formula, symmetry, case, expt., theory, remark, formation energy per atom [eV per atom]
ZrSi7C8, P3m1, -, -, LDA, -, -0.16
tetragonal TaTiCN, "P4/mmm, #123", -, -, r²SCAN, -, -1.22
tetragonal ordered AgCl0.5Br0.5, "P4/mmm, #123", -, -, PBE, -, -0.25
trigonal ordered ZrS0.5Se1.5, "P-3m1, #164", "P-3m1-ordered, unlike-pair fraction 12%", -, rev-vdW-DF2, -, -1.46
monoclinic ordered Sn0.75Ge0.25O, "Cm, #8", -, -, PBEsol, doubtful: it includes the strain energy of another functional's geometry, -1.23
monoclinic ZrGe2SiO8, "C2, #5", -, -, PBE, -, -2.18
orthorhombic TbPbCr3O7, "Cmm2, #35", -, -, PBE+U, -, -2.20
hexagonal Ti3Al, "P63/mmc, #194", -, "formation enthalpy -23.5 kcal/mol, or -0.255 eV/atom (298 K)", MACE-MPA-0 (machine-learned potential), -, -0.29
NbIr3, Pm-3m, -, -, PBEsol, -, -0.63
Nb2SnS, Imm2, -, -, revTPSS, doubtful: it includes the strain energy of another functional's geometry, -0.45
monoclinic ordered Mg0.5Zn0.5O, "Cm, #8", "Cm-ordered, unlike-pair fraction 50%", -, LDA, doubtful: it includes the strain energy of another functional's geometry, -2.29
tetragonal LaYFe2O6, "P4/mmm, #123", -, -, PBEsol, doubtful: it includes the strain energy of another functional's geometry, -2.40
Sr2SnMnO6, P-3m1, -, -, PBEsol, not the ground state, -2.18
tetragonal Mg2HgSeTe2, "I-4m2, #119", -, -, PBEsol+D3, -, -0.67
rhombohedral GaSc3O6, "R3, #146", -, -, r²SCAN, -, -3.39
rhombohedral ordered Sc0.8Al0.2N, "R-3m, #166", -, -, SevenNet-l3i5+D3(BJ) (machine-learned potential), -, -1.93